DFT results

Formula  Symmetry  Case  Theory  Remark  Result
CaCN2  R-3m  (11-20) surface, 5.6 Å thick film  DFT-PBE  -  electron affinity (EA) 1.70 eV
CsRbSnF6  P3m1  (11-20) surface, 12.4 Å thick film  DFT-PBEsol  -  surface energy 0.25 J m-2
Mg4TeSe3  P-43m  Sb on the Se site (Sb_Se), 1-in-12 replacement  DFT (LDA)  -  total spin moment ms of the cell 1 Bohr magnetons; largest on-site spin moment 0.222 Bohr magnetons
In3Ga2AlN6  P3m1  neutral In vacancy (site 1 of 3), 36-atom cell  AM05  doubtful: the moment doesn't fit the electron count, so bands are partly filled on this k-mesh  computed energy gap between occupied and unoccupied states 0.000 eV
Ni2CdO4  I41/a  Ga on the Cd site (Ga_Cd), 1-in-4 replacement  DFT-PBEsol  -  DOS within ~0.4 eV of EF 0.441 states/eV per atom; spin polarisation near the Fermi level 74.95 %; total spin moment ms of the cell 8.965 Bohr magnetons; largest on-site spin moment 0.860 Bohr magnetons
NbCoPb  Imm2  Fe on the Co site (Fe_Co), doped with 25% iron and biaxially strained by +3% in the (110) plane  LDA (VWN)  -  total spin moment ms of the cell 0.938 Bohr magnetons; largest on-site spin moment 0.979 Bohr magnetons
YInSc4Ga2N8  C222  -  PET-OMAD-S (machine-learned potential)  -  highest phonon frequency at q = 0 for the cell used in the calculation 667.1 cm-1; mixing energy relative to YSc2GaN4 and InSc2GaN4 in the I-4m2 structure -6.396 meV/atom
corundum V2O3  R-3c  (0001) surface, 4.7 Å film  DFT-PBEsol  -  net magnetic moment μ 0.80 Bohr magnetons per atom
WRuO4  Cmmm  (1 0 0) surface, 6.8 Å thick film  DFT-PBEsol  -  surface energy 1.30 J m-2
InSb-I  -  (1 1 0) surface, 4.7 Å thick film  PET-MAD-S 1.6 (machine-learned potential)  -  surface energy 0.40 J m-2
Cs2TeBr5Cl  I4mm  -  DFT-PBEsol  -  static dielectric constant κ 8.6
CsCNS  Pnma  (1 0 0) surface, 15.9 Å thick film  DFT-PBEsol  -  computed band gap 4.27 eV
Ni8TiGeSi6  R3  -  revTPSS  -  DOS within ~0.4 eV of EF 0.460 states/eV per atom
W2C  P-31m  neutral native W interstitial (W_i), calculated in a cell of 27 atoms  SCAN  -  DOS within ~0.4 eV of EF 0.438 states/eV per atom
Zn2SSe  P3m1  (11-20) surface, 4.0 Å film  PBEsol+D3(BJ)  -  computed min. direct gap 2.994 eV
In5AlSb6  Cm  -  DFT-PBE  -  unit-cell parameter a 20.19 Å; b-axis length 4.647 Å; cell length c 9.300 Å; β angle of the conventional unit cell 103.3 °